First-principles data

| crystal | symmetry | functional | formation energy per atom [eV per atom] |
|---|---|---|---|
| Y2FeCrO6 | P21/c, no. 14 | r²SCAN+U | -3.04 |